Calculated properties

With r2SCAN+rVV10//rev-vdW-DF2, we obtain for the decomposition step of surface-bound cyclic C(CHCH)CCCHCHCH to cyclic C(CHC)CCCHCHCH plus adsorbed H on Mo(321) (remark: the same calculation in rev-vdW-DF2 missed its lab check) an activation barrier from the adsorbed reactant of 0.49 eV. Calculations on the reaction Al(CH3CH(CH2)CH3)F* → Al(CH3CH(CH2)CH3)* + F* on Al/Co-terminated CoAl(110) with r2SCAN+rVV10//rev-vdW-DF2 (remark: the same calculation in rev-vdW-DF2 missed its lab check; the slab's lower magnetic state isn't used) yield an activation barrier from the adsorbed reactant of 0.51 eV. Calculations on CH3OH(a) → CH3O(a) + H(a) on the Rh(111) surface with a preadsorbed chlorine density of 6.0 atoms/nm² (1.01 nm² cell) with RPBE//rev-vdW-DF2 yield an activation barrier from the adsorbed reactant of 1.19 eV, a reverse activation barrier from the separately adsorbed products of 0.49 eV, an energy of the transition state relative to the gas-phase reactant of 1.19 eV and an energy of the transition state less that on the clean surface, both relative to the gas of 0.29 eV. Calculations on the reaction Mo(NH3)F4* → Mo(NH3)F3* + F* on Mo/N-terminated β-Mo2N(001) with rev-vdW-DF2 (remark: this method missed its lab check) yield an activation barrier from the adsorbed reactant of 1.08 eV. Calculations on the loss of one Cl atom from adsorbed SiCl2N(CH3)2 to the Co/Si-terminated CoSi(100) surface, leaving SiClN(CH3)2* and Cl* with rev-vdW-DF2 (remark: this method missed its lab check) yield an activation barrier from the adsorbed reactant of 0.61 eV. Calculations on the surface reaction Al(CH2CHCH2)(C2H5)2_ads → Al(C2H5)2_ads + CH2CHCH2_ads at the Al/Rh-terminated (110) surface of RhAl with rev-vdW-DF2 (remark: this method missed its lab check) yield an activation barrier from the adsorbed reactant of 0.23 eV and an energy of the transition state relative to the gas-phase reactant of -2.13 eV. Calculations on the dissociation of adsorbed CNH into adsorbed CN and H on Si/Ti-terminated C54 TiSi2(131) (a < b < c setting) with r2SCAN+rVV10//rev-vdW-DF2 (remark: the same calculation in rev-vdW-DF2 missed its lab check) yield an activation barrier from the adsorbed reactant of 1.01 eV. Calculations on scission of surface-bound CHCN into surface-bound CH and CN on W(110) with r2SCAN+rVV10//rev-vdW-DF2 (remark: the same calculation in rev-vdW-DF2 missed its lab check) yield an activation barrier from the adsorbed reactant of 0.36 eV. With optB88-vdW//rev-vdW-DF2, we obtain for the dissociation of adsorbed CCH2CH2C into adsorbed CCH2CHC and H on Ir(211) (remark: the same calculation in rev-vdW-DF2 missed its lab check) an activation barrier from the adsorbed reactant of 1.06 eV. Calculations on the reaction CCHCHC* → 2 CHC* on Ru(10-11) with r2SCAN+rVV10//rev-vdW-DF2 (remark: the same calculation in rev-vdW-DF2 missed its lab check) yield an activation barrier from the adsorbed reactant of 1.52 eV. Calculations on scission of surface-bound SiH(CH3)2 into surface-bound SiHCH3 and CH3 on Ni(111) with rev-vdW-DF2 (remark: this method missed its lab check) yield an activation barrier from the adsorbed reactant of 0.58 eV. Calculations on the reaction PH2* → PH* + H* on Si-terminated hexagonal MoSi2(10-11) with rev-vdW-DF2 (remark: this method missed its lab check; the surface itself rearranges; the saddle is mainly another motion than the bond's breaking) yield an activation barrier from the adsorbed reactant of 0.77 eV.